Calculated properties

1. Si(100)-2×1 with mixed OH/H dimers (one OH and one H each, OH all on the same side of the row) vs a-SiO₂ (4.1 OH nm⁻²), initial uptake of methoxo(methyl)bis(methylcyclopentadienyl)hafnium with no inhibitor, precursor partial pressure 10 Pa: transition-state theory on optB88-vdW//r2SCAN+rVV10 (no better than guessing on published processes) (remark: r2SCAN+rVV10 missed its lab check on sticking probabilities; first steps on ideal surfaces, not a film's selectivity; one patch of a glass that a learned potential made; the reference surface relaxed to a lower form; the slab has a lower form; this approach missed its lab check on selectivity) common logarithm of the uptake-rate ratio hydroxylated Si/SiO₂ at 150 °C -0.4, common logarithm of the uptake-rate ratio hydroxylated Si/SiO₂ at 250 °C -1.8, common logarithm of the uptake-rate ratio hydroxylated Si/SiO₂ at 350 °C -2.8